Calculations on the initial uptake of bis(ethylcyclopentadienyl)ruthenium after the inhibitor butylphosphonic acid (100 Pa; a layer with a one-molecule gap in each cell wherever it stays, which leaves SiOCH with none) on Si(100)-(2×1), with one H on each dimer atom versus methylated amorphous SiO2 (a model of SiOCH), with 2.8 Si-CH3 and 1.4 OH per nm² (partial pressure of the precursor: 10 Pa) with transition-state theory on optB88-vdW//r2SCAN+rVV10 (no better than guessing on published processes) (remark: r2SCAN+rVV10 missed its lab check on sticking probabilities; first steps on ideal surfaces, not a film's selectivity; one patch of a glass that a learned potential made; the limits are for a further step that takes 1 s or no time; the slab may have a lower form; this approach missed its lab check on selectivity; uptake on SiOCH may be too high) yield a lower bound on log10 of the uptake rate on hydrogen-terminated silicon relative to SiOCH at 150 °C of -28.8 and a high end of the range of log10(rate of uptake on Si with H termination / rate on SiOCH) at 150 °C of -25.1.